1. stack of two LuCl(OH)2 monolayers: r2SCAN+rVV10 (remark: this method failed a lab check: normal stiffness) interfacial normal stiffness 166.1 GPa/nm
2. LaBO3(011) covered by Ba3As2O8(0001): r2SCAN+rVV10 with HSE06 band edges valence band offset (Ba3As2O8 relative to LaBO3) 0.02 eV, conduction band offset (Ba3As2O8 relative to LaBO3) -0.45 eV
3. R-3c AlF3(01-12) on Fm-3m TaC(100): r2SCAN+rVV10 (remark: this method missed its lab check) static relative permittivity of the film normal to the interface 4.87
4. WTe2(001) on CdAs2(100): r2SCAN+rVV10 with HSE06 band edges (remark: this method failed a lab check: a barrier's change between two metals on one substrate) E_c − E_F at the interface 0.85 eV, E_F − E_v at the interface 0.06 eV